Simulation summary

one-shot HSE06 on r2SCAN+rVV10 orbitals and geometries predicts that a free-standing (001) film of 4 cation layers cut from tetragonal (P42/nmc) HfO2 (indexed on a 3.6 × 3.6 × 5.2 Å cell, in-plane lattice relaxed, with areas as cut, bare) (remark: not checked against measurements) has an energy of the crystal that it was cut from relative to the bulk monoclinic (P21/c) phase of 155.5 meV per cation. one-shot HSE06 on r2SCAN+rVV10 orbitals and geometries predicts that a free-standing Hf$_{0.5}$Zr$_{0.5}$O$_{2}$ slab (parent phase: polar orthorhombic Pca21, orientation: (001), cation layers: 3) (polar axis c, Hf and Zr in alternate planes, bare) (remark: not checked against measurements) has an energy of the crystal that it was cut from relative to the bulk monoclinic (P21/c) phase of 66.7 meV per cation. PBEsol on r2SCAN+rVV10 geometries gives a free-standing ZrO$_{2}$ slab (parent phase: polar orthorhombic Pca21, orientation: (101), cation layers: 8) (polar axis c, 1×2 cell, with 1 × (OH⁻ added on the positive face and H⁺ added on the negative face) per 74 Å² cell) (remark: not checked against measurements) an energy of the crystal that it was cut from relative to the bulk monoclinic (P21/c) phase of 52.3 meV per cation.